DFT (r2SCAN) run on Hf2TcRh (P4/mmm, tetragonal) finished: density = 13.51 g/cm3, formation energy with respect to competing phases = -57 meV atom⁻¹, cohesive energy E_c = 6.94 eV per atom, density of states at the Fermi level = 0.29 per eV per atom
DFT (r2SCAN) run on Ta4GaB (P4/mcc) finished: atomic volume = 15.2 A^3/atom